* gaseous Rh(C5Me5)(CO)2, name: dicarbonyl(pentamethylcyclopentadienyl)rhodium: ωB97M-V without VV10//ωB97X-D3(BJ) (remark: not checked against measurements) orientationally averaged static electronic polarizability 26.5 Å3
* gaseous SiH3(tBu), name: (tert-butyl)silane: ωB97M-V without VV10//ωB97X-D3(BJ) (remark: not checked against measurements) orientationally averaged static electronic polarizability 11.9 Å3
* gaseous Ni(CO)(N2), name: carbonyl(dinitrogen)nickel: ωB97M-V without VV10//ωB97X-D3(BJ) (remark: not checked against measurements) orientationally averaged static electronic polarizability 9.82 Å3
* gaseous CI3, name: triiodomethyl radical: ωB97M-V without VV10//ωB97X-D3(BJ) (remark: not checked against measurements) orientationally averaged static electronic polarizability 17.4 Å3
* gaseous ZnMe(OAc), name: (acetato)(methyl)zinc: ωB97M-V without VV10//ωB97X-D3(BJ) (remark: not checked against measurements) orientationally averaged static electronic polarizability 9.91 Å3
* gaseous SnMe2Et, name: ethyldimethyltin: ωB97M-V without VV10//ωB97X-D3(BJ) (remark: not checked against measurements) orientationally averaged static electronic polarizability 14.7 Å3
* gaseous SnH2(iPr), name: dihydrido(isopropyl)tin: ωB97M-V without VV10//ωB97X-D3(BJ) (remark: not checked against measurements) orientationally averaged static electronic polarizability 12.8 Å3
* gaseous SnCl2(NMe2)2, name: dichlorobis(dimethylamido)tin: ωB97M-V without VV10//ωB97X-D3(BJ) (remark: not checked against measurements) orientationally averaged static electronic polarizability 19.9 Å3
* gaseous Ge(SiCl3)Cl3, name: trichloro(trichlorosilyl)germane: ωB97M-V without VV10//ωB97X-D3(BJ) (remark: not checked against measurements) orientationally averaged static electronic polarizability 20.4 Å3
* gaseous Mo(OH), name: hydroxomolybdenum: ωB97M-V without VV10//ωB97X-D3(BJ) (remark: not checked against measurements) orientationally averaged static electronic polarizability 10.0 Å3
* gaseous Ni(dmap), name: (1-dimethylamino-2-propoxo)nickel: ωB97M-V without VV10//ωB97X-D3(BJ) (remark: not checked against measurements) orientationally averaged static electronic polarizability 15.4 Å3
* gaseous Sn(CH2SiMe3)Cl3, name: trichloro(trimethylsilylmethyl)tin: ωB97M-V without VV10//ωB97X-D3(BJ) (remark: not checked against measurements) orientationally averaged static electronic polarizability 22.8 Å3
* gaseous Sn(SiH3), name: (silyl)tin: ωB97M-V without VV10//ωB97X-D3(BJ) (remark: not checked against measurements) orientationally averaged static electronic polarizability 12.7 Å3
* gaseous Rh(OAc)3, name: tris(acetato)rhodium: ωB97M-V without VV10//ωB97X-D3(BJ) (remark: not checked against measurements) orientationally averaged static electronic polarizability 19.0 Å3
* gaseous CoF3, name: cobalt trifluoride: ωB97M-V without VV10//ωB97X-D3(BJ) (remark: not checked against measurements) orientationally averaged static electronic polarizability 4.49 Å3
* gaseous AlMe3(NCMe), name: (acetonitrile)trimethylaluminium: ωB97M-V without VV10//ωB97X-D3(BJ) (remark: not checked against measurements) orientationally averaged static electronic polarizability 14.7 Å3
* gaseous SiOCl, name: chlorooxosilicon: ωB97M-V without VV10//ωB97X-D3(BJ) (remark: not checked against measurements) orientationally averaged static electronic polarizability 6.72 Å3
* gaseous Hf(OiPr)2, name: diisopropoxohafnium: ωB97M-V without VV10//ωB97X-D3(BJ) (remark: not checked against measurements) orientationally averaged static electronic polarizability 23.5 Å3
* gaseous MoCl3(NEt2), name: trichloro(diethylamido)molybdenum: ωB97M-V without VV10//ωB97X-D3(BJ) (remark: not checked against measurements) orientationally averaged static electronic polarizability 21.6 Å3
* gaseous PtCl2(CO), name: carbonyldichloroplatinum: ωB97M-V without VV10//ωB97X-D3(BJ) (remark: not checked against measurements) orientationally averaged static electronic polarizability 12.0 Å3
* gaseous ZnMe(NSi2H6), name: (disilylamido)(methyl)zinc: ωB97M-V without VV10//ωB97X-D3(BJ) (remark: not checked against measurements) orientationally averaged static electronic polarizability 14.5 Å3
* gaseous MoCl(OEt), name: chloro(ethoxo)molybdenum: ωB97M-V without VV10//ωB97X-D3(BJ) (remark: not checked against measurements) orientationally averaged static electronic polarizability 13.5 Å3
* gaseous SeBr2, name: selenium dibromide: ωB97M-V without VV10//ωB97X-D3(BJ) (remark: not checked against measurements) orientationally averaged static electronic polarizability 11.0 Å3
* gaseous BMe3(NMe3), name: trimethyl(trimethylamine)boron: ωB97M-V without VV10//ωB97X-D3(BJ) (remark: not checked against measurements) orientationally averaged static electronic polarizability 15.1 Å3